{"formula": "C interstitial near SiO₂ on polar-face 4H-SiC", "case": "depth 4.2 Å in 4H-SiC, interface 1, (0001) Si-face 4H-SiC against SiO₂, 1 C + 2 Si coordinated (charge +2), 1 C + 3 Si coordinated (charge -2)", "xc": "DFT-r2SCAN", "remark": "one site in one model; a lower state of another sort isn't counted; its depth differs with its charge; the same calculation in HSE06 missed its lab check", "defect level (0/-1) above EV of 4H-SiC [eV]": 2.22}